- Br4GeLi2 (I4/mmm): LDA hole mass (harmonic mean over directions) 0.142 m_e
- CrFe5Tl2 (I4/mmm): rVV10 calculated band gap 0.00 eV
- Ga4SeSi2Te (I-4), at 1 GPa: r2SCAN volume 24.0 Å³ per atom
- Co3V (I4/mmm): r2SCAN (remark: doubtful) density of states within about 0.2 eV of the Fermi level 0.908 states/eV per atom, mean Fermi velocity 3.040 10⁵ m/s, spin polarisation near the Fermi level -59.15 %, largest spin moment on one atom 1.627 μB
- Bi4CoP4Rh3 (P1), -3% biaxial strain in the (100) plane: PBEsol energy relative to the unstrained cell 28.66 meV/atom, mean in-plane stress, positive in tension -8.354 GPa
- AlCu10Sn (P-62m): r2SCAN volume 12.5 Å³ per atom
- Hg3La2Pt3 (Amm2): PBEsol formation energy -0.65 eV per atom
- Mo4Au3O12 (Im-3), -2% biaxial strain in the (001) plane: PBEsol+DMFT largest lasting moment of a d shell in the paramagnet 0.179 μB, largest instantaneous moment of a d shell 1.650 μB, mass enhancement of the quasiparticles 1.189
- Cs2KRbSe6 (Cm): PBEsol transverse speed of sound in a polycrystal 1.400 km/s, elastic Debye temperature 144.1 K
- Y2AuZn (Fm-3m): PET-MAD-S 1.6 (machine-learned potential) longitudinal speed of sound in a polycrystal 3.784 km/s, transverse speed of sound in a polycrystal 1.946 km/s, elastic Debye temperature 228.8 K
- B4CCl6O (R3m): rVV10 lowest optical phonon at the zone centre (negative if imaginary) 32.56 cm⁻¹
- AgF4Ni (C2/m), on the lattice of PdAgF4: PBEsol magnetic moment 0.17 μB per atom
- Co4Ni4Pd4Pt (I4/m): PBEsol magnetic moment 0.90 μB per atom
- CoGeHfLi (F-43m): HSE06 (remark: without LO-TO splitting) highest zone-center phonon 469 cm⁻¹
- B6Co2HfV (C2/m): HSE06 density of states within about 0.4 eV of the Fermi level 0.189 states/eV per atom
- C5H9NO6S (P-1), +1.5% uniaxial strain along [001]: rVV10 calculated smallest direct gap 3.100 eV
- BaIrO6Pt (P312), -0.5% biaxial strain in the (0001) plane: r2SCAN+rVV10 magnetic moment 0.33 μB per atom
- Hf2P4Pd4Ti (Pm), -0.75% uniaxial strain along [001]: PET-OMat-S (machine-learned potential) volume 16.3 Å³ per atom
- CoRuSc4 (P4/mmm): LDA magnetic moment 0.05 μB per atom
- strontium nickel tungstate (I4/m): LDA+U magnetic moment 0.20 μB per atom
- Ag2Al2Y (I4/mmm): LDA volume 19.1 Å³ per atom
- AlCu2InS2Se2 (P1), at 6 GPa: PBEsol volume 19.6 Å³ per atom
- S2SeTeZn4 (P3m1): PBEsol hole mass (harmonic mean over directions) 0.250 m_e, shear modulus (Hill average) 28.60 GPa, Young's modulus (Hill average) 75.00 GPa, elastic constant C11 106.6 GPa, elastic constant C12 49.07 GPa
- As2O8PbTi (C2/m), +1.5% biaxial strain in the (010) plane: PBEsol volume 14.3 Å³ per atom
- Ge2Ta2Ti (P4/mbm): PBEsol density of states within about 0.2 eV of the Fermi level 0.341 states/eV per atom
- Mn3Ge (P63/mmc): AM05 density of states within about 0.2 eV of the Fermi level 1.315 states/eV per atom, spin polarisation near the Fermi level 52.96 %, largest spin moment on one atom 1.431 μB; vs measured: ordered moment 2 μB (hexagonal, for Mn, neutron diffraction)
- Cu2Pt3Rh2 (R3m), at 16 GPa: r2SCAN volume 13.2 Å³ per atom
- MgTiAg4 (Cmmm): MS-PBEl volume 17.1 Å³ per atom
- Co3MnNi3Pt (Amm2), +1.5% biaxial strain in the (010) plane, other dimensions held: PBEsol density of states within about 0.2 eV of the Fermi level 1.176 states/eV per atom, spin polarisation near the Fermi level -37.52 %, largest spin moment on one atom 3.026 μB, energy relative to the unstrained cell 6.256 meV/atom, mean in-plane stress, positive in tension 6.153 GPa
- MnCo4Ni4 (I4/mmm): MEAM (force field) bulk modulus 195 GPa
- AlCl6Y (C2): rev-vdW-DF2 (remark: doubtful) hole mass (harmonic mean over directions) 1.831 m_e
- Al2Fe3Ti (P4/mmm): HSE06 magnetic moment 0.40 μB per atom